Computed values

Calculations on an adlayer of HCOO on Mo(110) (1.12 nm² cell) with rev-vdW-DF2 yield an adlayer energy of formation normalized per adsorbate, 0.9 adsorbates per nm², reference gases H<sub>2</sub>O, CH<sub>4</sub> and H<sub>2</sub> of -0.16 eV, an adlayer energy of formation normalized per adsorbate, 2.7 adsorbates per nm², reference gases H<sub>2</sub>O, CH<sub>4</sub> and H<sub>2</sub> of -0.19 eV, an adlayer energy of formation normalized per adsorbate, 3.6 adsorbates per nm², reference gases H<sub>2</sub>O, CH<sub>4</sub> and H<sub>2</sub> of -0.20 eV, an adlayer energy of formation normalized per adsorbate, 7.1 adsorbates per nm², reference gases H<sub>2</sub>O, CH<sub>4</sub> and H<sub>2</sub> of -0.13 eV, an adlayer energy of formation normalized per adsorbate, 8.0 adsorbates per nm², reference gases H<sub>2</sub>O, CH<sub>4</sub> and H<sub>2</sub> of 0.19 eV and an adlayer energy of formation normalized per adsorbate, 10.7 adsorbates per nm², reference gases H<sub>2</sub>O, CH<sub>4</sub> and H<sub>2</sub> of 0.92 eV.
Calculations on an In atom (bonded to 5 O at 2.07 to 2.28 Å) in amorphous In-Ga-Zn oxide (In:Ga:Zn = 2:2:1) (defect-free, quenched sample 2) with r²SCAN (remark: such values missed their lab check, which had only other elements; a learned potential made the glass; the sign means little, as η is near 1) yield a ¹¹⁵In NMR quadrupolar coupling parameter C_Q of -239 MHz and a η<sub>Q</sub> of 0.99.